{"compound": "LiLaSn2", "space_group": "Cmcm, no. 63", "system": "r2SCAN cell and atomic positions, with b > a > c", "method": "r²SCAN", "average Fermi velocity [×10⁵ m/s]": 6.87}
{"compound": "B2 YIn", "system": "r2SCAN-relaxed structure", "method": "PBEsol", "average Fermi velocity [×10⁵ m/s]": 6.17}
{"compound": "Nb2C", "space_group": "P-3m1, no. 164", "system": "r2SCAN-relaxed structure", "method": "PBEsol", "remark": "the lattice has imaginary phonons at 295 K in one or more functionals", "average Fermi velocity [×10⁵ m/s]": 4.06}
{"compound": "L12 NbZn3", "system": "r2SCAN-relaxed structure", "method": "r²SCAN + SOC", "average Fermi velocity [×10⁵ m/s]": 6.49}
{"compound": "hexagonal Laves phase YOs2", "system": "r2SCAN-relaxed structure", "method": "r²SCAN + SOC", "average Fermi velocity [×10⁵ m/s]": 2.86}
{"compound": "LuTl3", "space_group": "Pm-3m, no. 221", "system": "r2SCAN-relaxed structure", "method": "PBEsol", "average Fermi velocity [×10⁵ m/s]": 9.79}
{"compound": "ZrCuSiAs", "space_group": "P4/nmm, no. 129", "system": "r2SCAN-relaxed structure", "method": "r²SCAN + SOC", "average Fermi velocity [×10⁵ m/s]": 6.99}
{"compound": "Pt3Ga", "space_group": "P4/mbm, no. 127", "system": "r2SCAN-relaxed structure", "method": "r²SCAN", "average Fermi velocity [×10⁵ m/s]": 3.93}